DD-r2SCAN gives a Hg substitutional on Ga in indium gallium zinc oxide (P2/m, No. 10) (chemically ordered cations, lowest-energy relaxed structure in each charge state) (remark: not checked against measurements) a lowest of the three principal elastic dipole components, charge +1, Fermi level pinned to the VBM (positive = lattice dilation) of 12.2 eV, an intermediate principal double-force moment of the defect (elastic dipole, positive = expansive), charge +1, Fermi level at the top of the valence band of 13.1 eV and a highest principal component of the elastic dipole tensor, P_max (charge state +1, Fermi level at the valence band maximum, positive for expansion of the host) of 14.4 eV. r2SCAN+rVV10 gives the etch step (*O)SiF3 + HF(g) + HF(g) → *OH + HF(g) + SiF4(g) (HF breaking the last Si-O back bond, with a second HF as the proton's relay; once the site has reacted with 1 HF) on amorphous SiO₂ with 4.1 × 10¹⁴ F atoms/cm² (at the Si atom initially coordinated to three F at 1.56, 1.57 and 1.57 Å and one O at 1.61 Å, breaking the 1.61 Å bond, 1.45 nm² supercell) (remark: one patch of a glass that a learned potential made; one site of one small amorphous model; the surface is metastable, as it has a lower form) an equilibrium length of the product's new O-H bond of 0.96 angstrom.